- Cs₈Tl₃In₃ (space group R3): PBE formation energy -0.1 eV per atom
- scacchite (MnCl2) (space group R-3m): r²SCAN+U formation energy -1.6 eV per atom; vs observed: formation enthalpy -481.3 kJ/mol, or -1.663 eV/atom (scacchite, 298.15 K)
- HfNiSn (space group P6̄2c): PBE formation energy -0.4 eV per atom
- Re₃BC (space group P3̄m1): r2SCAN formation energy -0.2 eV per atom
- double perovskite Cs₂NaScBr₆: PBE formation energy -1.8 eV per atom
- CaIr₂O₄ (space group P2/m): r²SCAN+rVV10 formation energy -1.4 eV per atom
- perovskite CuSeO3 (space group Pnma): r²SCAN+rVV10 formation energy -0.8 eV per atom; vs observed: CuSeO3 (phase not stated): formation enthalpy -386.9 kJ/mol (single crystal, 298.15 K, solution calorimetry)
- ZnHfS₃ (space group P3m1): r²SCAN+rVV10 formation energy -1.4 eV per atom
- Mo₂Tc₃Ga₃Ge₇ (space group I4mm): r2SCAN formation energy -0.2 eV per atom
- CsCl-type PrZn: r2SCAN formation energy -0.3 eV per atom
- BiCuSCl₂ (space group Cmcm): PBE formation energy -0.6 eV per atom
- B₄Se₅S (space group P2₁/c): HSE06+D3 formation energy -0.2 eV per atom
- Co₂OF₃ (space group P3̄m1): r²SCAN+rVV10 formation energy -1.9 eV per atom
- CsPbPS4 (space group Pnma): r2SCAN formation energy -0.8 eV per atom
- AcOF (space group R3̄m): r²SCAN+rVV10 formation energy -4.2 eV per atom
- LiAgO₂ (space group C2/m): r2SCAN formation energy -0.8 eV per atom
- Na₂PbGe₂O₇ (space group C2/c): r2SCAN formation energy -1.7 eV per atom
- MgZr₃Cu₄ (space group R3̄m): PBE formation energy -0.1 eV per atom
- LaMg₈Zn (space group C2/m), no spin: r2SCAN formation energy 0.0 eV per atom
- GdMoO₄Cl (space group C2/m): PBE formation energy -2.5 eV per atom
- Ba₂MnO₃(OH) (space group P2₁): r²SCAN+rVV10 formation energy -2.5 eV per atom
- La2CCl2 (space group P-3m1): r²SCAN+D4 formation energy -1.7 eV per atom
- LuAgAl (space group Pnma): r2SCAN formation energy -0.4 eV per atom
- TlAuSe (space group Cmcm): PBE formation energy -0.3 eV per atom
- ThGeBi (space group I4/mmm): r²SCAN+rVV10 formation energy -0.6 eV per atom
- Cu₂MgZrO₄ (space group C2/m): r²SCANh formation energy -2.3 eV per atom
- Bi₂O₂S (space group I4/mmm): vdW-DF-cx formation energy -1.1 eV per atom
- RbZr2N3 (space group P-3m1): r2SCAN formation energy -1.5 eV per atom
- CrCoSi (space group Pnma): r2SCAN formation energy -0.4 eV per atom
- NaMnZr₂F₁₁ (space group C2/m): r²SCAN+U formation energy -3.7 eV per atom
- Ca₂CrN₃ (space group P1̄): r2SCAN formation energy -1.2 eV per atom
- Hf₃Fe₂Ni₂Si₄ (space group Imm2): r2SCAN formation energy -0.7 eV per atom